Calculated properties

Within transition-state theory on HSE06-D3(BJ)//r2SCAN+rVV10, butanal adsorbed on methylated a-SiO2 (SiOCH model) with 2.8 Si-CH3 and 1.4 OH per nm² (1.45 nm² cell) (remark: not checked against measurements; one patch of a glass that a learned potential made; the slab may have a lower form) is found to have an Arrhenius activation energy Ea,des for desorption of the intact molecule, T = 250 °C of 0.79 eV, a log10 k_des (k_des in s⁻¹) for desorption of the intact molecule at 150 °C of 8.0, a log10 k_des (k_des in s⁻¹) for desorption of the intact molecule at 250 °C of 9.8, a log10 k_des (k_des in s⁻¹) for desorption of the intact molecule at 350 °C of 11.0 and a log10 k_des (k_des in s⁻¹) for desorption of the intact molecule at 450 °C of 11.8.
Within transition-state theory on optB88-vdW//r2SCAN+rVV10, dicarbonyl(cyclopentadienyl)(ethyl)ruthenium adsorbed on a full inhibitor layer of acetic acid (bound by AcOH + NH2* → C2H3O2* + NH3; 4.3 per nm²) on amorphous Si3N4, surface groups: 4.3 NH2/nm² + 4.3 NH/nm² (1.16 nm² cell) (remark: not checked against measurements; one patch of a glass that a learned potential made; the slab has a lower form; with estimated vibrations) is found to have an Arrhenius activation energy Ea,des for desorption of the intact molecule, T = 250 °C of 0.92 eV, a log10 k_des (k_des in s⁻¹) for desorption of the intact molecule at 150 °C of 6.9, a log10 k_des (k_des in s⁻¹) for desorption of the intact molecule at 250 °C of 9.1 and a log10 k_des (k_des in s⁻¹) for desorption of the intact molecule at 350 °C of 10.5.
(cyclopentadienyl)tris(dimethylamido)hafnium adsorbed on a full inhibitor layer of hexafluoroacetylacetone (enol) (bound by Hhfac → C5HO2F6* + ½ H2; 2.0 per nm²), less one molecule per cell, on bare W(110) (1.48 nm² cell) was studied in transition-state theory on rev-vdW-DF2//r2SCAN+rVV10 (remark: not checked against measurements; with estimated vibrations), where its Arrhenius activation energy Ea,des for desorption of the intact molecule, T = 250 °C equals 2.41 eV, its log10 k_des (k_des in s⁻¹) for desorption of the intact molecule at 150 °C equals -4.7, its log10 k_des (k_des in s⁻¹) for desorption of the intact molecule at 250 °C equals 0.8 and its log10 k_des (k_des in s⁻¹) for desorption of the intact molecule at 350 °C equals 4.5.
Within transition-state theory on rev-vdW-DF2//r2SCAN+rVV10, W(CO)6 adsorbed on a full inhibitor layer of (dimethylamino)trimethylsilane (bound by SiMe3(NMe2) + H* → SiC3H9* + C2H7N; 2.7 per nm²), less one molecule per cell, on amorphous Al2O3 with 7.2 OH per nm² (1.11 nm² cell) (remark: not checked against measurements; one patch of a glass that a learned potential made; the slab has a lower form; with estimated vibrations) is found to have an Arrhenius activation energy Ea,des for desorption of the intact molecule, T = 250 °C of 0.39 eV, a log10 k_des (k_des in s⁻¹) for desorption of the intact molecule at 150 °C of 11.9 and a log10 k_des (k_des in s⁻¹) for desorption of the intact molecule at 250 °C of 12.8.
RuO4 adsorbed on a full inhibitor layer of C6H6 (bound by C6H6 → C6H6*; 2.5 per nm²) on bare (0001) face of ruthenium (1.57 nm² cell) was studied in transition-state theory on r2SCAN+rVV10 (remark: not checked against measurements; with estimated vibrations), where its Arrhenius activation energy Ea,des for desorption of the intact molecule, T = 250 °C equals 2.16 eV, its log10 of the pre-exponential for desorption of the adsorbed molecule without reaction, in s⁻¹, at 250 °C equals 17.2, its log10 k_des (k_des in s⁻¹) for desorption of the intact molecule at 150 °C equals -8.6, its log10 k_des (k_des in s⁻¹) for desorption of the intact molecule at 250 °C equals -3.6 and its log10 k_des (k_des in s⁻¹) for desorption of the intact molecule at 350 °C equals -0.3.
Tetrakis(dimethylamido)hafnium adsorbed on a full inhibitor layer of 1,3-dimethylimidazol-2-ylidene (bound by IMe + H* → C5H9N2*; 0.8 per nm²) on a-HfO2 (6.7 OH/nm²) (1.19 nm² cell) was studied in transition-state theory on r2SCAN+rVV10 (remark: not checked against measurements; crowded by its periodic images; one patch of a glass that a learned potential made; with estimated vibrations), where its Arrhenius activation energy Ea,des for desorption of the intact molecule, T = 250 °C equals 1.96 eV, its log10 of the pre-exponential for desorption of the adsorbed molecule without reaction, in s⁻¹, at 250 °C equals 24.7, its log10 k_des (k_des in s⁻¹) for desorption of the intact molecule at 150 °C equals 1.3, its log10 k_des (k_des in s⁻¹) for desorption of the intact molecule at 250 °C equals 5.8 and its log10 k_des (k_des in s⁻¹) for desorption of the intact molecule at 350 °C equals 8.8.
RuO4 adsorbed on a full inhibitor layer of butylphosphonic acid (bound by BuPO3H2 → PC4H10O3* + ½ H2; 5.6 per nm²) on clean TiN(100) (1.78 nm² cell) was studied in transition-state theory on optB88-vdW//r2SCAN+rVV10 (remark: not checked against measurements; its electronic state is in doubt; the adsorbed precursor is ionized, so this holds only at about one per cell; with estimated vibrations), where its Arrhenius activation energy Ea,des for desorption of the intact molecule, T = 250 °C equals 0.71 eV, its log10 k_des (k_des in s⁻¹) for desorption of the intact molecule at 150 °C equals 6.9, its log10 k_des (k_des in s⁻¹) for desorption of the intact molecule at 250 °C equals 8.5 and its log10 k_des (k_des in s⁻¹) for desorption of the intact molecule at 350 °C equals 9.6.
Within transition-state theory on optB88-vdW//r2SCAN+rVV10, HfCl4 adsorbed on a full inhibitor layer of acetylacetone (enol) (bound by Hacac + OH* → C5H7O2* + H2O; 2.5 per nm²), less one molecule per cell, on native-oxide model for ruthenium consisting of a disordered RuO2 layer on Ru(0001) with 3.8 OH per square nanometre (1.57 nm² cell) (remark: not checked against measurements; its electronic state is in doubt; one patch of a glass that a learned potential made; with estimated vibrations) is found to have an Arrhenius activation energy Ea,des for desorption of the intact molecule, T = 250 °C of 1.87 eV, a log10 k_des (k_des in s⁻¹) for desorption of the intact molecule at 150 °C of -3.5, a log10 k_des (k_des in s⁻¹) for desorption of the intact molecule at 250 °C of 0.8 and a log10 k_des (k_des in s⁻¹) for desorption of the intact molecule at 350 °C of 3.6.